Calculated properties

Crystal	Space group	Method	Density of states within about 0.2 eV of the Fermi level [states/eV per atom]	Mean Fermi velocity [10⁵ m/s]	Spin polarisation near the Fermi level [%]	Largest spin moment on one atom [μB]
TiMoCu	F-43m	DFT (PBEsol)	1.420	1.895	-6.21	1.082